Calculated properties

Crystal & Symmetry & Case & Functional & γ_surf [J m-2] \\
\hline
TiNb2N3 & Cmcm & (010) surface, 22.9 Å film & DFT (PBEsol) & 2.42 \\
CsSbF6 & R-3 & (11-20) surface, 7.6 Å film & optB88-vdW & 0.24 \\